First-principles data

| Crystal | System | Functional | Remark | Result |
|---|---|---|---|---|
| non-crystalline GeSe | reaction Ge-Se + HF → Ge-F + H-Se of one molecule with one Ge-Se bond, one bond chosen for product stability, 2.4 Å long, coordination 4 Se at the attacked Ge and 2 Ge at the leaving Se, angle at that Se 94° | PBE0-D3(BJ) on r2SCAN+rVV10 geometries | a learned potential made the glass | computed gap of the cell at Γ (before the molecule comes) 1.97 eV; computed gap of the cell at Γ (with the molecule beside it, before it reacts) 1.97 eV; computed gap of the cell at Γ (at the transition state) 2.08 eV; computed gap of the cell at Γ (in the product) 1.95 eV |
| non-crystalline SrTiO3 | reaction Sr-O + H2 → Sr-H + H-O of one molecule with one Sr-O bond, for one 2.54 Å bond chosen for a low-energy transition state, attacked Sr bonded to 7 O, leaving O bonded to 1 Ti and 3 Sr at 100°, 104° and 146° to that bond | PBE0-D3(BJ) on r2SCAN+rVV10 geometries | a learned potential made the glass | computed gap of the cell at Γ (before the molecule comes) 5.65 eV; computed gap of the cell at Γ (with the molecule beside it, before it reacts) 5.66 eV |
| hydrogenated amorphous silicon carbide (SiC:H) with 42% H (modelled as Si40C44H60) | reaction Si-C + HCl → Si-Cl + H-C of one molecule with one Si-C bond, at one 1.95 Å bond picked as typical, with the attacked Si bonded to 1 H and 3 C, and the leaving C to 4 Si at angles of 108°, 109° and 110° to the bond | PBE0-D3(BJ) on r2SCAN+rVV10 geometries | the glass is a bond-switching model | computed gap of the cell at Γ (before the molecule comes) 4.47 eV; computed gap of the cell at Γ (with the molecule beside it, before it reacts) 4.45 eV; computed gap of the cell at Γ (in the product) 4.47 eV |